{"formula": "the transition state of the gas-phase ligand exchange WCl6 + SiH(CH3)3 → WHCl5 + SiCl(CH3)3", "case": "singlet path", "xc": "ωB97X-D3(BJ)", "incipient Si–Cl bond distance [Å]": 2.63, "Mayer bond order (MBO) of the Si–Cl bond being formed": 0.33}
{"formula": "transition state of the gas-phase ligand exchange TiCpCl3 + Si2H6 → TiHCpCl2 + SiH3SiH2Cl", "case": "via the spin-singlet route", "xc": "ωB97X-D3(BJ)", "incipient Si–Cl bond distance [Å]": 2.33, "Mayer bond order (MBO) of the Si–Cl bond being formed": 0.62}
{"formula": "SiCl3(CH2CH2CH3) + SiH3OH → SiCl2(OSiH3)(CH2CH2CH3) + HCl transition state (gas phase)", "case": "singlet path; second reactant: a molecular model of a lone silanol, in its smallest model; surface modeled: silica", "xc": "ωB97X-D3(BJ)", "r(Si–Cl) for the bond being broken [Å]": 2.54, "Mayer bond index of the breaking Si···Cl bond": 0.53, "r(H–O) for the bond being broken [Å]": 1.05, "Mayer bond index of the breaking H···O bond": 0.64, "incipient Si–O bond distance [Å]": 1.76, "Mayer bond order (MBO) of the Si–O bond being formed": 0.85}
{"formula": "MoCl5 + SiF(OSiH3)3 → MoCl4F + SiCl(OSiH3)3 transition state (gas phase)", "case": "doublet path; second reactant: a molecular model of a fluoride; surface modeled: silica", "xc": "ωB97X-D3(BJ)", "incipient Si–Cl bond distance [Å]": 2.38, "Mayer bond order (MBO) of the Si–Cl bond being formed": 0.53}